Calculated properties

| formula | space group | functional | bulk modulus [GPa] |
|---|---|---|---|
| orthorhombic InKS | Cmcm, orthorhombic | DFT (PBEsol) | 31 |